Calculated properties

Na4BaAs2 [R-3m] | GW (G0W0@HSE06) | theoretical VBM–CBM gap: 1.33 eV
CdZn₂STe₂ [I4̄m2, tetragonal], uniaxial strain ∥ [001]: +1.5% | MACE-MPA-0 (machine-learned potential) | strain energy per atom: 0.624 meV atom⁻¹ | tension-positive uniaxial stress: 0.475 GPa